## Fe3CoN4 in P-43m, +1% biaxial strain in the (001) plane
r²SCAN results
calculated bandgap: 0.00 eV

## bismuthinite (Bi2S3)
rev-vdW-DF2 results
calculated bandgap: 1.21 eV
observed: band gap = 1.3 eV (orthorhombic)